Computed values

Ba10HgPtV6O24 (P3) by r2SCAN+U, from the elastic constants -> longitudinal sound speed of a polycrystal 4.07 km/s, shear sound speed of a polycrystal 2.16 km/s, Debye temperature from the elastic constants 273 K
W2Be2C3 (P63/mmc) by r2SCAN, from the elastic constants -> longitudinal sound speed of a polycrystal 7.75 km/s, shear sound speed of a polycrystal 4.87 km/s, Debye temperature from the elastic constants 775 K